First-principles data

Within DFT (r2SCAN), a Zn dopant on an Ag site in Ca2Ag2Al3 (C2/m) (substituted fraction x = 1/12) is found to have a lattice parameter along the a axis of 10.60 Å, a b of 4.468 Å, a unit-cell edge length c of 7.003 Å, a mean dopant–neighbour distance over the 10 closest atoms of 2.970 Å and a relative change in volume per atom of -0.204 %.

Within MVS, an Ag dopant on a vanadium site in rhombohedral vanadium sesquioxide (substituted fraction x = 1/16) is found to have a density of states N(E) averaged over approximately EF ± 0.4 eV of 0.553 states/eV per atom, a degree of spin polarisation around EF of 97.24 %, a net magnetic moment of the simulation cell (spin only) of 27.99 Bohr magnetons and a maximum spin magnetic moment on a single atom of 1.855 Bohr magnetons.

Al4Ni (C2/m) was studied in PET-OMat-S (machine-learned potential), where its average volume per atom equals 15.6 Å3/atom.

Within DFT (r2SCAN), a (010)-oriented YWN3 surface (C2/m) (5.3 Å thick film) is found to have a γ_surf of 1.63 J/m^2.

Within DFT (r2SCAN), TiRh4Zn2Ge (P4/mmm) is found to have a lattice parameter along the a axis of 4.208 Å and a unit-cell edge length c of 6.143 Å.

Within hybrid DFT (HSE06), ZrTi2Pt2NiGe3 (Cm) is found to have a computed Eg of 1.02 eV.

Cl substituting for F (site 3 of 3) in Ge2ZrF8 (C2/m) (1 in 32) was studied in DFT (r2SCAN) (remark: doubtful: it includes the strain energy of another functional's geometry), where its substitutional energy equals 2.00 eV.

Within DFT (r2SCAN), an In dopant on an Ag site in Ba3Au3Ag2 (P21/m) (substituted fraction x = 1/8) is found to have a density of states N(E) averaged over approximately EF ± 0.4 eV of 0.490 states/eV per atom.